{"compound": "Cd4Se3S", "space_group": "P-43m", "method": "HSE06@PBE", "calculated VBM–CBM gap [eV]": 1.53}
{"compound": "Ba2Pd6SiP", "space_group": "R-3m", "method": "DFT (r2SCAN)", "N(E) within ~0.4 eV of EF [states/eV per atom]": 0.347}
{"compound": "Ba2ScPd4Sb3", "space_group": "P-4m2", "system": "neutral Pd vacancy (site 2 of 3), 30-atom cell, from the pure elements", "method": "MACE-MPA-0 (machine-learned potential)", "formation energy [eV]": 1.08}
{"compound": "vanadium diselenide", "system": "I-on-Se substitution in a sheet, 4.17% I doping", "method": "DFT (PBEsol)", "remark": "doubtful: the moment doesn't fit the electron count, so bands are partly filled on this k-mesh", "N(E) within ~0.4 eV of EF [states/eV per atom]": 0.456, "spin polarization ratio near the Fermi energy [%]": -17.48, "net magnetic moment of the simulation cell (spin only) [μB]": 10.75, "highest spin moment of any atom [μB]": 0.835}
{"compound": "Ca3AsP2", "space_group": "P-62m, #189", "system": "neutral Ca-on-As antisite, cell size N_atoms = 36", "method": "r2SCAN+rVV10", "remark": "doubtful", "net magnetic moment of the simulation cell (spin only) [μB]": 0.000, "highest spin moment of any atom [μB]": 0.000}
{"compound": "LuTlS2", "space_group": "R-3m, #166", "system": "(11-20) slab, 5.8 Å thin film", "method": "GAM", "remark": "doubtful: it includes the strain energy of another functional's geometry", "specific surface energy [J/m^2]": 0.65}
{"compound": "Ag2FeSnS4", "space_group": "Fmm2, #42", "system": "Ge-on-Sn substitution, substitution level 1/4", "method": "DFT (r2SCAN)", "net magnetic moment of the simulation cell (spin only) [μB]": 0.000, "highest spin moment of any atom [μB]": 3.287}
{"compound": "Ba3Hf2ZrO9", "space_group": "P-3m1, #164", "system": "neutral Ba-site vacancy (site 1 of 2), 45 atoms per supercell, pure elements as reference", "method": "hybrid DFT (HSE06)", "remark": "doubtful: it includes the strain energy of another functional's geometry", "formation energy [eV]": 10.42}
{"compound": "TiNi2Cu", "space_group": "Pmmn", "system": "(100) surface, 4.2 Å film", "method": "AM05", "N(E) within ~0.2 eV of EF [states/eV per atom]": 0.699}
{"compound": "ordered GaSe0.5S0.5", "space_group": "Imm2, #44", "system": "two-dimensional crystal, 2-layer-thick film", "method": "vdW-DF2", "hole eff. mass (directional harmonic avg.) [m0]": 2.730}
{"compound": "Zn5S2SeTe2", "space_group": "R3m", "system": "neutral S vacancy (site 2 of 2), 40-atom cell, from the pure elements", "method": "DFT (r2SCAN)", "formation energy [eV]": 4.09}
{"compound": "Sc6In2N", "space_group": "Fm-3m", "method": "hybrid DFT (HSE06)", "N(E) within ~0.2 eV of EF [states/eV per atom]": 0.826}
{"compound": "BaSbSe2F", "space_group": "P2_1/c, #14", "system": "two-dimensional crystal, layer count 1", "method": "rev-vdW-DF2", "calculated VBM–CBM gap [eV]": 1.39}
{"compound": "GeSiCSn", "space_group": "Pmc2_1, #26", "system": "Sb-on-Sn substitution, substitution level 1/8", "method": "DFT (PBEsol)", "substitution energy [eV]": 0.76}
{"compound": "RbBrF2", "space_group": "R-3m, #166", "method": "N12", "electron effective mass [m0]": 1.23}
{"compound": "FePS", "space_group": "P2_1/c, #14", "system": "Si-on-P substitution, 12.5% Si doping", "method": "DFT (r2SCAN)", "lattice constant a [angstrom]": 5.522, "b-axis length [angstrom]": 5.507, "lattice constant c [angstrom]": 5.557, "average distance from the dopant site to its 4 nearest neighbors [angstrom]": 2.304, "volume change per atom [%]": 0.915}
{"compound": "Ca5LaAg4Ga2", "space_group": "Cmmm, #65", "system": "closely spaced dopants", "method": "DFT (r2SCAN)", "N(E) within ~0.4 eV of EF [states/eV per atom]": 0.647}
{"compound": "TaMnIr2", "space_group": "P4/mmm, #123", "system": "Pb-on-Ta substitution, substitution level 1/8", "method": "PBEsol+DMFT", "highest long-lived on-site d-electron moment in the paramagnetic (PM) phase [μB]": 2.469, "largest unscreened (instantaneous) d-shell local moment [μB]": 2.942}
{"compound": "MgLaNi2P2", "space_group": "P-3m1, #164", "system": "Zn-on-Mg substitution, substitution level 1/4", "method": "PBEsol+DMFT", "highest long-lived on-site d-electron moment in the paramagnetic (PM) phase [μB]": 0.058, "largest unscreened (instantaneous) d-shell local moment [μB]": 0.953}
{"compound": "WCr2", "space_group": "Fd-3m", "system": "neutral W vacancy, 24-atom cell", "method": "hybrid DFT (HSE06)", "N(E) within ~0.4 eV of EF [states/eV per atom]": 0.648}
{"compound": "As10Te3", "space_group": "R-3m, #166", "system": "neutral As self-interstitial, 52-atom simulation cell, As-rich chemical potentials", "method": "rVV10", "formation energy [eV]": 2.38}
{"compound": "Ru3Ir3Co", "space_group": "R3m, #160", "system": "(11-20) slab, 4.0 Å thin film", "method": "DFT (PBEsol)", "electron work function [eV]": 4.68}
{"compound": "Bi2Sb4S3Te6", "space_group": "Cm, #8", "method": "rVV10", "E_form [eV atom⁻¹]": -0.21}
{"compound": "ordered Sn0.5Ge0.25Si0.25", "space_group": "P-3m1, #164", "system": "(10-10) slab, film thickness: 7.3 Å, termination: H", "method": "DFT-LDA", "electron work function [eV]": 4.25}
{"compound": "Y2NiSi2", "system": "slab cut parallel to the (001) plane, thickness ≈ 9 Å, indices referred to the ordered cell", "method": "DFT (PBEsol)", "electron work function [eV]": 3.08}
{"compound": "TeS2", "space_group": "C2", "system": "sheet, 2 layers", "method": "r2SCAN+D3(BJ)", "hole eff. mass (directional harmonic avg.) [m0]": 0.842}
{"compound": "SrSiVBiO8", "space_group": "P3, #143", "method": "WC", "mean atomic volume [Å³ per atom]": 13.3}
{"compound": "ZrVSb", "space_group": "I4/mmm, #139", "system": "(001) slab, 14.3 Å thin film", "method": "DFT (PBEsol)", "specific surface energy [J/m^2]": 1.15}
{"compound": "Ba2AgZn3Sn4", "space_group": "P-4m2", "system": "neutral Sn interstitial, 30-atom cell", "method": "DFT (PBEsol)", "N(E) within ~0.4 eV of EF [states/eV per atom]": 0.297}
{"compound": "ordered SrIn1.5Ga0.5O4", "space_group": "R-3m, #166", "method": "MACE-MPA-0 (machine-learned potential)", "mean atomic volume [Å³ per atom]": 15.1}
{"compound": "Y2CuAl3", "space_group": "Cm, #8", "method": "hybrid DFT (HSE06)", "remark": "doubtful: it includes the strain energy of another functional's geometry", "E_form [eV atom⁻¹]": -0.53}
{"compound": "β-copper(II) orthovanadate", "method": "B3PW91", "remark": "not the ground state", "calculated gap between the highest occupied and lowest unoccupied levels [eV]": 2.589, "highest spin moment of any atom [μB]": 0.712}